First-principles data

1. orthorhombic K2S3(100) surface [No. 36], 7.3 Å thick film: PET-MAD-S 1.6 (machine-learned potential) E_surf 0.3 J m-2
2. GaSn [P63/mmc], (10-10) surface, 11.5 Å film: PBE ⟨dNN⟩ 2.801 angstrom, slab thickness d between the centres of the outermost atoms 8.951 angstrom, separation of the closest pair of atoms 2.608 angstrom